| Compound | Symmetry | Functional | Resistivity at 300 K of a square wire 8 nm wide [μΩ cm] |
|---|---|---|---|
| CaZr$_2$N$_3$ | P$\bar{3}$m1 | DFT (PBEsol) | 47.0 |
| ThSbTe | P4/nmm | DFT (PBEsol) | 33.6 |
| LiMg$_2$Ga | Fm$\bar{3}$m | DFT (PBEsol) | 50.9 |
| Mg2IrPt | Fm-3m | DFT (PBEsol) | 12.5 |